Computed values

Compound; Case; Theory; Remark; Result
amorphous In-Ga-O with In:Ga = 3:1; "O atom (bonded to 2 In and 1 Ga; 3.57 Å from the defect) at interstitial H (charge -1; as a hydroxyl; nearest metals In at 2.5 Å, In at 2.5 Å, In at 2.8 Å, In at 3.0 Å and In at 3.3 Å)"; r2SCAN; "such values missed their lab check; a learned potential made the glass; it may ionize in a larger cell; metals trap two of the electrons, and in HSE06 such forms are almost never as stable as charge +1; includes a lasting rearrangement of the glass"; "quadrupole coupling C_Q of ¹⁷O 5.49 MHz; field-gradient asymmetry η 0.41"
a-In–Ga–Zn–O with cation ratio In:Ga:Zn = 3:1:1; O atom (bonded to 4 In at 2.14 to 2.41 Å), quenched structure 6, no defects; r2SCAN with semicore states; "such values missed their lab check; a learned potential made the glass"; quadrupole coupling C_Q of ¹⁷O 3.43 MHz
a-In–Ga–Zn–O with cation ratio In:Ga:Zn = 2:1:2; "O atom (bonded to 2 In and 1 Ga; 3.34 Å from the defect) at an O vacancy holding two H (charge 0; as two H on metals; the missing O was bonded to 3 In and 1 Zn; nearest metals In at 2.0 Å, Zn at 2.1 Å, In at 2.2 Å, In at 2.3 Å and Zn at 3.6 Å)"; LAK on r2SCAN geometries; "such values missed their lab check; a learned potential made the glass"; quadrupole coupling C_Q of ¹⁷O 4.88 MHz
a-In–Ga–Zn–O with cation ratio In:Ga:Zn = 1:4:1; "O atom (bonded to 1 In and 2 Ga; 2.96 Å from the defect) at an O vacancy holding two H (charge +2; as one H on metal and a hydroxyl; the missing O was bonded to 1 In, 1 Ga and 1 Zn; nearest metals Ga at 2.0 Å, In at 2.2 Å, Zn at 2.2 Å, Ga at 3.2 Å and Ga at 3.8 Å)"; r2SCAN; "such values missed their lab check; a learned potential made the glass"; "quadrupole coupling C_Q of ¹⁷O 5.19 MHz; field-gradient asymmetry η 0.88"
amorphous In-Ga-O with In:Ga = 2:1; "O atom (bonded to 2 In and 1 Ga; 3.94 Å from the defect) at an O vacancy (charge 0; the missing O was bonded to 4 In; nearest metals In at 1.7 Å, In at 1.9 Å, In at 2.3 Å, In at 2.4 Å and Ga at 3.5 Å)"; LAK on r2SCAN geometries; "such values missed their lab check; a learned potential made the glass; it may ionize in a larger cell"; quadrupole coupling C_Q of ¹⁷O 4.54 MHz
a-In–Ga–Zn–O with cation ratio In:Ga:Zn = 5:1:6; "O atom (bonded to 1 In and 3 Zn; 2.86 Å from the defect) at interstitial H (charge -1; as a hydroxyl; nearest metals Zn at 2.3 Å, Zn at 2.4 Å, Zn at 2.5 Å, In at 2.5 Å and Zn at 2.8 Å)"; r2SCAN; "such values missed their lab check; a learned potential made the glass; it may ionize in a larger cell; metals trap two of the electrons, and in HSE06 such forms are almost never as stable as charge +1"; "quadrupole coupling C_Q of ¹⁷O 2.44 MHz; field-gradient asymmetry η 0.40"
amorphous In-Zn-O with In:Zn = 2:1; "O atom (bonded to 2 In and 1 Zn; 3.26 Å from the defect) at an O vacancy with one H 2.5 Å away (charge -1; as H on metal; the missing O was bonded to 4 In; the metals nearest to the vacant site are In at 1.6 Å, In at 1.9 Å, In at 2.4 Å, In at 2.6 Å and Zn at 3.6 Å)"; LAK on r2SCAN geometries; "such values missed their lab check; a learned potential made the glass; it may ionize in a larger cell; metals trap two of the electrons, and in HSE06 such forms are almost never as stable as charge +1"; quadrupole coupling C_Q of ¹⁷O 4.13 MHz
a-In–Ga–Zn–O with cation ratio In:Ga:Zn = 2:3:1; O atom (bonded to 2 Ga and 1 Zn at 1.83 to 1.93 Å), quenched structure 7, no defects; r2SCAN with semicore states; "such values missed their lab check; a learned potential made the glass"; quadrupole coupling C_Q of ¹⁷O 4.86 MHz